Computed values

Formula & System & Theory & Bond length C-O (the shortest at the defect) [Å] & Mean distance from Si to 2 O neighbours (for the defect's Si) [Å] & Net spin moment [μB] \\
\hline
m-HfO2 & Si_Hf-C_O associate, charge state +3, 3-fold coordinated O site, C1 symmetry & r2SCAN meta-GGA & 1.335 & 1.735 & 1 \\